[AM05] YAlN2 (yttrium aluminum nitride) (No. 123): mean electron effective mass = 0.08 electron masses
[r2SCAN+D3(BJ)-ATM] ordered Sr0.5Ca0.5TiO3 (No. 121) (remark: doubtful): mean electron effective mass = 0.85 electron masses